First-principles data

When ordered Mg₀.₄Cd₀.₂Zn₀.₄S in R3m, no. 160 is calculated with PET-OMat-S (machine-learned potential), the c44 is 19.44 GPa.
When ordered LiTa₀.₅Nb₀.₅O₃ in R3, no. 146 is calculated with PET-OMAD-S (machine-learned potential), the volume is 11.1 Å³ per atom.
We ran PBE on a gallium-on-zinc substitution (Ga_{Zn}) (site 2 of 4) in ordered Cd₀.₂Zn₀.₈S₀.₈Te₀.₂ in Cm, no. 8 (sublattice concentration 1/12) and found that its a is 7.008 Å, its unit cell dimension b is 4.046 Å, its c is 16.71 Å, its ⟨d_NN⟩ (dopant site, 4-fold coordination) is 2.612 Å and its per-atom volume change ΔV/V_0 is 1.429 %.
When ordered Zr₀.₅Ti₀.₅GeSi in P2, no. 3 is calculated with MACE-MPA-0 (machine-learned potential), the E_f is -0.46 eV atom⁻¹.
When δ-FeSe (101̄0) (film thickness 6.6 Å) is calculated with PBE, the N(E) within ~0.2 eV of E_F is 1.060 states/eV per atom, the spin polarization near the Fermi level is -31.13 % and the maximum site-projected spin moment is 2.663 μB.
Measurements on AgI (iodyrite, P63mc) find a size of the birefringence of 0.01 (single crystal, at 589 nm). We ran PBEsol on AgI in F4̄3m, no. 216 and found that its Δn (n_e − n_o) is 0.000.
We ran LDA on a neutral Si vacancy (site 2 of 3) in SiGe in C2/m (36-atom cell, Si-rich) (remark: doubtful: it includes the strain energy of another functional's geometry) and found that its E_form is 3.41 eV.
When a slab cut parallel to the (110) plane of AlAs (about 12 Å thick, with antimony in place of the outermost arsenic) is calculated with HSE06@PBE, the calculated lowest direct band-gap energy E_dir is 1.636 eV.
When a nanosheet of 2H-PbI₂ (1L) is calculated with r2SCAN+rVV10, the IP is 6.65 eV.
When TaTiGe₂Si₂ (100) in C2, no. 5 (film thickness 6.4 Å) is calculated with PBEsol, the N(E) within ~0.2 eV of E_F is 0.567 states/eV per atom.
We ran PBE on the (11-20) surface of Al2PAs in R3m (11.9 Å film) and found that its mean nearest-neighbour distance is 2.390 Å, its slab thickness between the outermost nuclei is 10.61 Å and its shortest nearest-neighbor distance is 2.336 Å.
When NbScY₂O₇ in Cm, no. 8 is calculated with PBE, the polycrystalline transverse sound velocity is 2.943 km/s and the Debye temperature (elastic) is 390.7 K.
We ran r2SCAN on a nanosheet of ordered W₀.₅Mo₀.₅Se₁.₅Te₀.₅ (remark: doubtful) and found that its E_vac − E_CBM is 3.92 eV.
We ran r2SCAN on Mn₂Na₁₄O₉ in P3̄, no. 147 and found that its maximum site-projected spin moment is 4.345 μB.
We ran PBEsol on a neutral C vacancy (site 3 of 3) in Al8BC5 in R-3m (42-atom cell) (remark: doubtful) and found that its N(E) within ~0.4 eV of E_F is 0.125 states/eV per atom.
We ran r2SCAN on ordered ZrGe₀.₅Si₁.₅O₆ in P2, no. 3 and found that its average distance between Ge and its 4 nearest neighbours is 1.751 Å and its average distance between Zr and its 4 nearest neighbours is 1.987 Å.